Calculated properties

crystal; case; functional; remark; orders of magnitude in uptake-rate ratio, Cu(111) over hydroxylated SiC, at 150 °C; orders of magnitude in uptake-rate ratio, Cu(111) over hydroxylated SiC, at 250 °C; orders of magnitude in uptake-rate ratio, Cu(111) over hydroxylated SiC, at 350 °C
bare Cu(111) versus 4H-SiC(0001), with one OH on each top Si atom; initial uptake of (cyclopentadienyl)tris(dimethylamido)hafnium with no inhibitor, precursor at 10 Pa; transition-state theory on rev-vdW-DF2//r2SCAN+rVV10 (no better than guessing on published processes); "this method missed its lab check on sticking probabilities; first steps on ideal surfaces, not a film's selectivity; this approach missed its lab check on selectivity; uptake on Cu(111) may be too high; uptake on hydroxylated SiC may be too high"; 1.4; 1.4; 1.4